Computed values

CrB-type ScSi
functional: TM
density of states within about 0.2 eV of the Fermi level: 0.507 states/eV per atom
mean Fermi velocity: 4.433 10⁵ m/s

Mo₃B₄ (Immm)
functional: HSE
density of states within about 0.2 eV of the Fermi level: 0.337 states/eV per atom

ZnTa₄GeC₂ (P-6m2)
functional: HSE
density of states within about 0.2 eV of the Fermi level: 0.328 states/eV per atom

CdAu₄Ni (P4/mmm)
functional: GGA-PBEsol
density of states within about 0.2 eV of the Fermi level: 0.440 states/eV per atom

AgBa₂ (I4/mmm)
functional: GGA-PBEsol
density of states within about 0.2 eV of the Fermi level: 0.934 states/eV per atom
mean Fermi velocity: 3.870 10⁵ m/s
shear modulus (Hill average): 10.37 GPa
Young's modulus (Hill average): 25.95 GPa
elastic constant C11: 37.22 GPa
elastic constant C12: 10.05 GPa

Zn₂AuMg (P4/mmm)
functional: r²SCAN
density of states within about 0.2 eV of the Fermi level: 0.273 states/eV per atom
mean Fermi velocity: 12.44 10⁵ m/s
Drude plasma energy (mean over directions): 9.082 eV
Drude plasma energy (in the basal plane): 9.209 eV
Drude plasma energy (along c): 8.823 eV
resistivity times mean free path, ρλ (mean over directions): 8.177 10⁻¹⁶ Ω m²

SnVSe2Te2 (P3m1)
functional: r2SCAN+rVV10
density of states within about 0.2 eV of the Fermi level: 0.425 states/eV per atom
spin polarisation near the Fermi level: 26.44 %
largest spin moment on one atom: 1.258 μB

Y₄AsP₂Te (Cmmm)
functional: r2SCAN+SOC
density of states within about 0.2 eV of the Fermi level: 0.215 states/eV per atom

InCu₂Mg (Fm-3m)
functional: HSE
density of states within about 0.2 eV of the Fermi level: 0.171 states/eV per atom
mean Fermi velocity: 15.80 10⁵ m/s

Sn2AsSe (R-3m), on the lattice of Sn2AsTe
functional: WC
density of states within about 0.2 eV of the Fermi level: 0.624 states/eV per atom

TiHf₂N₂ (R-3m), +3.38% shear strain between [0001] and [1-100]
functional: GGA-PBEsol
remark: doubtful: the average over energy may be far from the value at the Fermi level itself, and can even change the other way
density of states within about 0.2 eV of the Fermi level: 0.496 states/eV per atom

PtTiSSe₃ (Pm), +1.5% biaxial strain in the (100) plane
functional: optB88-vdW
density of states within about 0.2 eV of the Fermi level: 0.092 states/eV per atom
energy relative to the unstrained cell: 4.258 meV/atom
mean in-plane stress, positive in tension: 1.974 GPa